First-principles data

With r2SCAN, we obtain for orthorhombic Zr3Bi2As (Cmcm) a θ_D from the mean sound velocity of 307.1 K.